- Si (space group P63/mmc, #194), hexagonal-diamond structure, in shear on (0001) along [1-100], other stresses relaxed: DFT (r2SCAN) Si–Si distance for the most elongated Si–Si neighbor pair under 0% shear strain 2.351 Å, Si–Si distance for the most elongated Si–Si neighbor pair under 1.4% shear strain 2.355 Å, Si–Si distance for the most elongated Si–Si neighbor pair under 3.5% shear strain 2.362 Å, Si–Si distance for the most elongated Si–Si neighbor pair under 7% shear strain 2.373 Å, Si–Si distance for the most elongated Si–Si neighbor pair under 10.5% shear strain 2.385 Å, Si–Si distance for the most elongated Si–Si neighbor pair under 14% shear strain 2.399 Å